Calculated properties

Al4P3As (P-4m2); GGA-PBE; electron effective mass m*: 0.32 m_0
ScGa2AlO6 (R3), -1.2% uniaxial strain along [0001]; GGA-PBEsol; electron effective mass m*: 0.38 m_0
NaLi7O4 (Cm); LAK; electron effective mass m*: 0.73 m_0
cubic Cs3Sb (Fm-3m); PBE+rVV10L; electron effective mass m*: 0.14 m_0
Mg3HgSTe3 (Pmm2), +1% uniaxial strain along [100]; GGA-PBE; electron effective mass m*: 0.16 m_0
Zn2HfSnO6 (R3), under +1.5% shear between [0001] and [11-20]; AM05; electron effective mass m*: 0.28 m_0
beta-LiAsSe2; GGA-PBE (remark: doubtful); electron effective mass m*: 0.31 m_0
RbLi6BiO6 (R-3m); revPBE+D3(BJ); electron effective mass m*: 0.49 m_0
W4S3Se5 (Cm), (100)-plane biaxial strain: +1.5%; DFT-LDA (remark: doubtful); electron effective mass m*: 0.52 m_0
YGaO3 (R32); GGA-PBE; electron effective mass m*: 0.36 m_0
Mg2TiGeO6 (R3), (0001)-plane biaxial strain: +1.2%; GGA-PBEsol; electron effective mass m*: 1.32 m_0
SnSi7C8 (R3m); GGA-PBE; electron effective mass m*: 0.45 m_0
Tl3AsSe2S (Cm), -0.8% uniaxial strain along [001]; GGA-PBEsol; electron effective mass m*: 0.52 m_0
Sr2CdWO6 (Imm2); LAK (remark: doubtful); electron effective mass m*: 2.12 m_0
In2GaAlS6 (R3); RPBE; electron effective mass m*: 0.08 m_0
TlInSeTe (Ima2), (010)-plane biaxial strain: +2%; GGA-PBEsol (remark: doubtful); electron effective mass m*: 0.42 m_0
GeSe, free-standing 2D crystal, under an in-plane biaxial strain of +0.8%; GGA-PBE; electron effective mass m*: 0.20 m_0
LaLuAl2O6 (I-42m), uniaxial [110] strain of +2%, laterally clamped; r2SCAN+rVV10; electron effective mass m*: 0.73 m_0
Al3P2As (Imm2); GGA-PBEsol (remark: doubtful); electron effective mass m*: 0.31 m_0
CsLiTa2O6 (Fm-3m); GGA-PBEsol; electron effective mass m*: 0.39 m_0
Sc3InAlN5 (Cm), (100)-plane biaxial strain: +2.4%; r²SCAN; electron effective mass m*: 0.50 m_0
LaSiGeTaO8 (I-4m2), -0.75% biaxial strain in the (100) plane; GGA-PBE (remark: doubtful); electron effective mass m*: 2.27 m_0
3C-SiC (F-43m), +2.4% strain applied along the [001] axis; DFT-LDA; electron effective mass m*: 0.30 m_0 [lab value: unstrained SiC (3C, F-43m): electron mass = 0.32 m_e (conductivity)]
BaSr2MgGe2O8 (P-3m1), (0001)-plane biaxial strain: -3%; GGA-PBE; electron effective mass m*: 0.39 m_0